With PBE, we obtain for MgZnCdO3 [Cm, no. 8] an average distance d_avg from Zn to the 4 nearest atoms of 2.018 Å and an average distance d_avg from Cd to the 4 nearest atoms of 2.220 Å.
With r2SCAN, we obtain for MgZn2CdO4 [Pm, no. 6] an average distance d_avg from Zn to the 4 nearest atoms of 1.999 Å and an average distance d_avg from Cd to the 4 nearest atoms of 2.175 Å.